With r2SCAN, we obtain for LuCm₃V₄O₁₆ (space group C222, #21) a total magnetic moment of 7 μB per formula unit and a Js of 0.25 T.

Calculations on the Mg-Au-Al compound MgAuAl₂ (space group Cmcm, #63) with r2SCAN yield an elastic stiffness constant C44 of 45.2 GPa, an elastic stiffness constant C55 of 68.9 GPa and an elastic stiffness constant C66 of 29.8 GPa.

Calculations on the Pd-In compound Pd₃In₂ (space group P6₃/mmc, #194) with r2SCAN yield an average Bader charge of Pd of -0.46 e and an average Bader charge of In of 0.68 e.

With r2SCAN, we obtain for the W-Cr-Fe compound WCrFe (space group Imma, #74) a net magnetic moment μ of 0.00 μ_B/atom.

With r2SCAN, we obtain for Sc₈AsSe₃S₄ (space group R3̄m, #166) a real dielectric function ε1(633 nm) of -3.4 and an imaginary part of the dielectric constant at a wavelength of 633 nm of 4.7.

With r2SCAN, we obtain for the Mg-Ir-Pt compound Mg₆IrPt₂ (space group P3̄m1, #164) an elastic shear modulus of 30.3 GPa, an E of 81.3 GPa, a Poisson's ratio σ of 0.34, a density of 8.01 g/cm3, a bulk modulus of elasticity of 85.9 GPa and an elastic anisotropy (universal index) of 5.8.

With r2SCAN, we obtain for the Ti-Ta-Mn-Fe compound TiTaMnFe (space group F4̄3m, #216) an average Bader charge of Ti of 1.35 e, an average Bader charge of Ta of 0.67 e, an average Bader charge of Mn of -0.83 e and an average Bader charge of Fe of -1.18 e.

Calculations on the Y-Ru-Ga compound Y₃Ru₃Ga (space group Cmcm, #63) with r2SCAN yield a worst-axis ρ0λ of 29.4 ×10⁻¹⁶ Ω m².